HSE06 on r2SCAN geometries gives an O atom (bonded to 1 In, 1 Ga and 1 Zn at 1.83 to 2.11 Å) (the higher in coupling of 2 such) in low-density a-InGaZnO4 (ρ = 5.53 g/cm³) (defect-free, melt-quenched sample 4) (remark: such values missed their lab check; a learned potential made the glass) an oxygen-17 quadrupolar coupling C_Q of 5.56 MHz.